Computed values

When the splitting of SiH₃CH₃* into CH₃* and SiH₃* on the silicon-terminated (101̄2) face of TaSi₂ already carrying 15.7 adsorbed fluorine atoms per square nanometer (surface cell area 1.53 nm²) is calculated with harmonic transition-state theory on optB88-vdW//rev-vdW-DF2 (remark: the same calculation in rev-vdW-DF2 missed its lab check on clean surfaces' barriers; the surface itself rearranges; the layer rearranges into a lower form than its reference; the layer has a lower arrangement that the search missed; the barrier may be too high, as the path starts above the reactants' lowest state; counts from the reactant's rearranged layer; the top may be too high, as its layer is in a higher form than the reactant's; the search may have missed a lower arrangement of the layer; may include a further rebuilding of the surface), the log10 of the forward rate constant in s⁻¹ (200 °C) is -5.5, the log10 of the forward rate constant in s⁻¹ (300 °C) is -2.5 and the log10 of the forward rate constant in s⁻¹ (400 °C) is -0.4.